Calculated properties

gas-phase reaction [Ba(OEt)2]2 → 2 Ba(OEt)2 / r2SCAN-D4//PBE0-D3(BJ) (remark: not checked against measurements) / dissociation enthalpy at 298 K: 200.9 kJ/mol
F atom loss from gas-phase SO$_{2}$F⁻ to give SO$_{2}$⁻ / ωB97M-V//ωB97X-D3(BJ) (remark: not checked against measurements) / dissociation energy at 0 K: 4.51 eV
alpha-quartz SiO$_{2}$ (space group P3$_{2}$21, trigonal), selenium substituting for oxygen (SeO), net spin 2 μB at charge +2 and 1 μB at charge +1, in a metastable form at charge +2 / r2SCAN (remark: the carrier changes its orbital on the way; one vibration describes it poorly; such barriers missed their lab check, and real ones can be far lower) / classical capture barrier from the configuration-coordinate curves (hole capture at charge +1): 1.14 eV
reaction H2* → 2 H* on Ni/Si-terminated NiSi(111) precovered with 2.6 Si per nm², 1.16 nm² cell / harmonic transition-state theory on RPBE//rev-vdW-DF2 / log10 of the forward rate constant in s⁻¹ (200 °C): 3.5 / log10 of the forward rate constant in s⁻¹ (300 °C): 4.5 / log10 of the forward rate constant in s⁻¹ (400 °C): 5.1 / log10 of the backward rate constant in s⁻¹ (300 °C, per site at unit coverages): 3.2 / log10 of the reaction probability per collision from the gas (300 °C): -7.2
*CH$_{3}$C(CH)CH$_{2}$ + *O → *CH$_{3}$C(CH)CH + *OH on W(110) / RPBE//rev-vdW-DF2 (remark: not checked against measurements) / reaction energy (each species adsorbed separately): 0.76 eV
bare Cu(111) slab, SiH3(NSi2H6) adsorbed, 0.88 nm² cell / RPBE//r2SCAN+rVV10 (remark: not checked against measurements) / molecular adsorption energy (negative if bound): 1.04 eV
La-doped tetragonal (P42/nmc) Hf$_{0.5}$Zr$_{0.5}$O$_{2}$ with La on 18.8% of cation sites and compensating vacancies on 4.69% of O sites, stress-free, one quasi-random Hf13Zr13La6O61 cell / r2SCAN+rVV10 (remark: this method missed its lab check; the tetragonal cell is distorted, and is tetragonal only on average; nearer to cubic than to tetragonal) / mean static permittivity (at fixed strain): 29.7 / lowest principal static permittivity (at fixed strain): 24.2 / middle principal static permittivity (at fixed strain): 32.2 / highest principal static permittivity (at fixed strain): 32.8
dissociation of Rh(C$_{2}$H$_{4}$)(CO)⁺ into Rh(C$_{2}$H$_{4}$) and CO⁺ in the gas phase / ωB97M-V//ωB97X-D3(BJ) (remark: not checked against measurements; a ground state's spin is unsure) / dissociation energy at 0 K: 8.50 eV
GaAs (space group F-43m, cubic), S substituting for As at the Ga core of the Lomer edge dislocation, Burgers vector 1/2⟨110⟩, line along ⟨110⟩, glide plane (001), core structure: 5/7 ring, one defect per 16.0 Å of line / r2SCAN (remark: this method missed its lab check in Si; the clean dislocation would itself be charged; includes the potential of a charged line, which depends on the cell; the crystal between the cell's cores is strongly sheared) / binding energy to the dislocation (positive if they attract, charge +1): 1.07 eV
formation of SiH$_{2}$CH$_{3}$ and H$_{2}$O from SiH$_{3}$CH$_{3}$ and OH via gas-phase abstraction / ωB97X-D3(BJ) / Si-H distance (reacting bond in the first reactant): 1.49 Å / Si-H Mayer bond order (reacting bond in the first reactant): 0.95 / Hirshfeld charge on the Si in the first reactant: 0.31 e
dissociation of Si(CH$_{3}$)$_{2}$(OC(CH$_{3}$)(CHC(CH$_{3}$)(O)))* into Si(CH$_{3}$)(OC(CH$_{3}$)(CHC(CH$_{3}$)(O)))* and CH$_{3}$* on Ru(0001) / harmonic transition-state theory on RPBE//rev-vdW-DF2 / log10 of the forward rate constant in s⁻¹ (200 °C): 10.0 / log10 of the forward rate constant in s⁻¹ (300 °C): 10.5 / log10 of the forward rate constant in s⁻¹ (400 °C): 10.9 / log10 of the backward rate constant in s⁻¹ (300 °C, per site at unit coverages): 6.5
Pd$_{7}$Ga$_{3}$ (space group C2/m, monoclinic), r2SCAN structure, axes b < c < a / PBEsol + Boltzmann transport with a constant mean free path (remark: not checked against measurements) / transverse orbital magnetoresistance Δρ/ρ (averaged over three axes, with field times mean free path at 100 T nm): 2.5 % / transverse orbital magnetoresistance Δρ/ρ (averaged over three axes, with field times mean free path at 1000 T nm): 57 % / longitudinal orbital magnetoresistance Δρ/ρ (averaged over three axes, with field times mean free path at 100 T nm): 1.3 % / longitudinal orbital magnetoresistance Δρ/ρ (averaged over three axes, with field times mean free path at 1000 T nm): 29 %
the gas-phase dissociative electron attachment e⁻ + RuH2(PF3)2 → RuH(PF3)2 + H⁻ / B2GP-PLYP-D3(BJ)//ωB97X-D3(BJ) (remark: not checked against measurements) / thermochemical threshold energy at 0 K: 2.37 eV
NHNH* → 2 NH* on Mo(111) / harmonic transition-state theory on optB88-vdW//rev-vdW-DF2 (remark: the same calculation in rev-vdW-DF2 missed its lab check on barriers) / log10 of the forward rate constant in s⁻¹ (200 °C): 11.1 / log10 of the forward rate constant in s⁻¹ (300 °C): 11.4 / log10 of the forward rate constant in s⁻¹ (400 °C): 11.7 / log10 of the backward rate constant in s⁻¹ (300 °C, per site at unit coverages): -6.9 / log10 of the reaction probability per collision from the gas (300 °C): 0.0
N3≡Ga• dangling bond near the Al$_{2}$SiO$_{5}$/GaN(0001) interface, 0.8 Å into the GaN from interface 1, the Ga face, (0001), of GaN against Al2SiO5 / HISS (remark: one site in one model; shallow levels aren't counted) / stable charge with the Fermi level at the VBM of GaN: 1 e / stable charge with the Fermi level at the CBM of GaN: 0.00 e
TaNi$_{3}$ (space group Pmmn, orthorhombic), r2SCAN structure, axes a < c < b / r2SCAN+SOC + Boltzmann transport with a constant relaxation time (remark: the same calculation in r2SCAN missed its lab check on Hall coefficients for a constant mean free path; so anisotropic that a polycrystal's value can lie far from the mean) / ordinary weak-field Hall coefficient at 295 K (negative if electron-like) (field along a): 8.21 ×10⁻¹⁰ m³/C / ordinary weak-field Hall coefficient at 295 K (negative if electron-like) (field along b): 3.06 ×10⁻¹⁰ m³/C / ordinary weak-field Hall coefficient at 295 K (negative if electron-like) (field along c): 2.95 ×10⁻¹⁰ m³/C / ordinary weak-field Hall coefficient at 295 K (negative if electron-like) (averaged over directions): 4.74 ×10⁻¹⁰ m³/C